First-principles data

orthorhombic RuMo3CN (space group Imm2), +1% uniaxial strain along [100] | MACE-MPA-0 (machine-learned potential) | energy relative to the unstrained cell: 1.052 meV/atom | uniaxial stress, positive in tension: 2.815 GPa
orthorhombic Ga4Ti2Hf (space group Immm) | r2SCAN (remark: without LO-TO splitting) | top optical phonon: 288 cm-1
monoclinic Sn4Cu2Ag (space group C2/m) | PET-OMat-S (machine-learned potential) (remark: without LO-TO splitting) | top optical phonon: 144 cm-1
monoclinic SO3 (space group P21/c), +3% biaxial strain in the (001) plane, other dimensions held | PET-OMat-S+D3(BJ) (machine-learned potential) | energy relative to the unstrained cell: 3.451 meV/atom | mean in-plane stress, positive in tension: 1.188 GPa